Simulation summary

| compound | system | method | remark | formation energy ΔEf with respect to gaseous CH4 and H2 [eV] | coverage-induced change in adsorption energy from the clean surface (positive if weaker) [eV] |
|---|---|---|---|---|---|
| atomic C adsorbed on Ru(10-15) precovered with 14.8 O per nm² | 1.35 nm² cell | optB88-vdW//rev-vdW-DF2 | the same calculation in rev-vdW-DF2 missed its lab check on clean surfaces; the surface itself rearranges; the layer rearranges into a higher form than its reference, and a lower one may exist; the search may have missed a lower arrangement of the layer | 2.22 | 1.07 |